{"compound": "the reaction HCOO* → CO2* + H* on Ir(111)", "method": "rev-vdW-DF2", "C-H distance in the transition state (breaking bond) [Å]": 1.39, "magnitude of the transition state's imaginary frequency (rigid slab) [cm-1]": 422, "net Bader charge on the adsorbate in the transition state [e]": -0.58, "zero-point correction to the forward barrier [eV]": -0.18}
{"compound": "reaction Rh(Me-amd)* + O* → Rh(CH3NC(CH3)NCH2)* + OH* on Rh(111)", "system": "Me-amd: N,N'-dimethylacetamidinate", "method": "rev-vdW-DF2", "C-H distance in the transition state (breaking bond) [Å]": 1.51, "H-O distance in the transition state (forming bond) [Å]": 1.12, "magnitude of the transition state's imaginary frequency (rigid slab) [cm-1]": 851, "net Bader charge on the adsorbate in the transition state [e]": -0.67, "zero-point correction to the forward barrier [eV]": -0.17}
{"compound": "surface reaction CH3C(O)CCHC(CCH)CH(CH)CH2_ads → CH3C(O)CCHC(CCH)CH(C)CH2_ads + H_ads on single-crystal Ru(10-15)", "method": "rev-vdW-DF2", "C-H distance in the transition state (breaking bond) [Å]": 1.59, "magnitude of the transition state's imaginary frequency (rigid slab) [cm-1]": 751, "net Bader charge on the adsorbate in the transition state [e]": -1.81, "zero-point correction to the forward barrier [eV]": -0.11}
{"compound": "the reaction CH3C(CH2)N* → CH3C(CH)N* + H* on Mo(321)", "method": "rev-vdW-DF2", "C-H distance in the transition state (breaking bond) [Å]": 1.57, "magnitude of the transition state's imaginary frequency (rigid slab) [cm-1]": 1052, "net Bader charge on the adsorbate in the transition state [e]": -1.40, "zero-point correction to the forward barrier [eV]": -0.14}
{"compound": "C6H6(ad) → cyclo-CCHCHCHCHCH(ad) + H(ad) on copper (111)", "method": "rev-vdW-DF2", "C-H distance in the transition state (breaking bond) [Å]": 1.78, "magnitude of the transition state's imaginary frequency (rigid slab) [cm-1]": 747, "net Bader charge on the adsorbate in the transition state [e]": -0.28, "zero-point correction to the forward barrier [eV]": -0.20}
{"compound": "reaction Mo((CH3)3CN)2(N(CH3)2)2* → Mo(CH3C(CH2)(CH3)N)((CH3)3CN)(N(CH3)2)2* + H* on Si-terminated tetragonal MoSi2(112)", "method": "rev-vdW-DF2", "C-H distance in the transition state (breaking bond) [Å]": 1.52, "magnitude of the transition state's imaginary frequency (rigid slab) [cm-1]": 1358, "net Bader charge on the adsorbate in the transition state [e]": -1.00, "zero-point correction to the forward barrier [eV]": -0.16}
{"compound": "dissociation of adsorbed CH3 into adsorbed CH2 and H on Ni/Si-terminated NiSi(010) (b < a < c setting)", "method": "rev-vdW-DF2", "C-H distance in the transition state (breaking bond) [Å]": 1.67, "magnitude of the transition state's imaginary frequency (rigid slab) [cm-1]": 908, "net Bader charge on the adsorbate in the transition state [e]": -0.84, "zero-point correction to the forward barrier [eV]": -0.15}